Relaxed structures from a DFT study of the aqueous cleavage of the Zn-O bond of Zn(OH)(H2O)2-OZn(OH)(H2O)2 (a cluster model of an oxide of In, Ga, Zn or Sn, such as IGZO or ITO) by acid hydrolysis with H3O⁺; 3 further explicit waters, hydrolysis

They can include metastable forms and fragments. Learned potentials proposed many of the starting structures.

The products' complex (19 H, 11 O and 2 Zn atoms, charge +1, singlet), relaxed in B3LYP-D4 in a continuum of water:
32
pbc="F F F"
O 1.361 0.498 -1.223
Zn 1.495 0.016 0.649
O 0.015 0.933 1.645
O 3.161 0.68 1.601
O 1.315 -1.943 0.937
Zn -1.988 -1.354 -0.444
O -2.178 0.11 0.844
O -1.042 -0.162 -1.96
O -0.594 -2.735 -0.397
O 3.44 3.189 0.891
O 1.684 3.131 -1.166
O -3.534 -1.604 -1.857
O -3.325 -2.731 0.764
H 2.026 0.051 -1.767
H 0.029 1.898 1.545
H -0.953 0.599 1.314
H 3.975 0.199 1.38
H 3.329 1.65 1.372
H -2.711 -0.163 1.604
H -0.096 0.106 -1.701
H -1.511 0.668 -2.132
H -0.252 -2.912 -1.285
H 0.47 -2.326 0.358
H 2.8 3.252 0.13
H 1.175 -2.202 1.861
H 3.107 3.805 1.561
H 2.044 3.44 -2.011
H 1.569 2.139 -1.267
H -3.676 -0.857 -2.461
H -4.407 -1.816 -1.487
H -3.934 -2.265 1.359
H -2.793 -3.297 1.346

The reactants' complex (19 H, 11 O and 2 Zn atoms, charge +1, singlet), relaxed in B3LYP-D4 in a continuum of water:
32
pbc="F F F"
O 2.882 -0.576 -1.399
Zn -1.688 0.837 0.719
O -2.318 -0.753 -0.227
O -1.115 2.388 -0.32
O -0.017 0.172 1.552
Zn 1.342 -0.251 0.1
O 1.297 -2.347 0.564
O -0.008 -0.613 -1.533
O 1.451 1.854 -0.283
O -0.756 1.686 -2.852
O -3.121 1.427 2.105
O -1.297 -2.904 0.909
O 3.083 -0.048 1.427
H 3.73 -0.885 -1.043
H -3.175 -0.692 -0.671
H 0.344 -2.631 0.67
H 2.987 0.691 2.05
H -1.476 3.239 -0.036
H 1.656 -2.892 -0.152
H -0.137 0.184 -2.103
H -0.922 -0.781 -1.161
H 0.498 2.193 -0.299
H 1.815 2.051 -1.159
H -0.945 2.064 -1.944
H 2.633 -1.228 -2.074
H -0.065 2.253 -3.225
H -3.449 0.715 2.68
H -2.85 2.142 2.705
H -1.773 -2.14 0.461
H -1.62 -3.706 0.472
H 3.206 -0.831 1.988
H -0.192 -0.621 2.078
